Calculated properties

Q: What does AM05 give for a cubic NiVSi(110) slab (F-43m, #216) (5.7 Å thick layer)?
A: The calculated bandgap energy is 0.00 eV.